| Compound | Space group | Case | Functional | Remark | Ionization energy [eV] |
|---|---|---|---|---|---|
| (110) YKFr2Br6 surface | Fm-3m | 12.4 Å film | HSE | - | 7.05 |
| (010) ordered In0.8Al0.2P0.4Sb0.6 surface | Imm2 | 4.4 Å film | HISS+SOC | - | 5.03 |
| HgBiAs | R3m | (11-20) surface, 8.0 Å film | HSE | doubtful: this k-mesh is coarse for a metal | 4.58 |
| CdV2Br6 | - | sheet | HSE | - | 6.51 |
| (010) BaO3 surface | Aea2 | 14.3 Å film | HSEsol+SOC | - | 5.31 |
| (001) YbCsI3 surface | Pnma | 8.3 Å film | GGA-PBEsol | - | 3.24 |
| Bi2NiF8 | - | sheet | LDA+U | - | 8.64 |
| (11-20) GaYN2 surface | P3m1 | 5.3 Å film | vdW-DF | - | 3.63 |
| (110) ordered AgCl0.5Br0.5 surface | Fmm2 | 8.1 Å film | r²SCAN | - | 6.21 |
| (001) SrSeO4 surface | I4_1/a | 6.1 Å film | HLE17 | - | 8.98 |
| ZnSnSbBi | - | (11-20) film, about 9 Å thick (on the ordered crystal's own axes), with P for the outermost Bi | BEEF-vdW | - | 4.88 |
| (010) GeSiN2O surface | Cc | 8.5 Å film | r²SCAN | - | 6.80 |
| ordered InTe0.25Se0.375S0.375 | - | neutral vacancy on the Te sublattice (site 2 of 2) in a sheet, 32-atom cell | vdW-DF2 | doubtful | 5.70 |
| (010) Hg3Se2Te surface | Cc | 20.0 Å film | r²SCAN | - | 5.25 |
| (11-20) ordered In0.6Ga0.4As0.8Sb0.2 surface | R3m | 8.5 Å film | HISS | - | 5.46 |
| ThSe2Cl2 | C2/m | sheet, 2 layers | vdW-DF-cx | - | 5.88 |
| (11-20) AuCs5As2 surface | R-3m | 15.3 Å film | r²SCAN | - | 1.87 |
| (100) AuLiS2 surface | C2/m | 13.4 Å film | SCAN | - | 6.23 |
| (11-20) ordered Cd0.5Zn0.5S0.75Se0.25 surface | R3m | 10.0 Å film | HISS | - | 6.80 |
| Zn2SiO4 | I-42m | (101) surface, 4.0 Å film | GGA-PBEsol | - | 7.03 |
| SnHf2S5Se | - | sheet | HSE | - | 6.90 |
| GeO2 | C2/m | (001) surface, 10.6 Å film | HSE | - | 9.63 |
| (110) chalcopyrite GaAgS2 surface | - | 4.0 Å film | HSE06@PBE | - | 7.09 |
| BiSb3Se4Te2 | Cm | sheet, 1 layer | r2SCAN+D3(BJ) | - | 5.76 |